| Compound | Symmetry | Method | Formation energy [eV/atom] |
|---|---|---|---|
| PbCdSe2 | P3m1 | SevenNet-l3i5 (machine-learned potential) | -0.52 |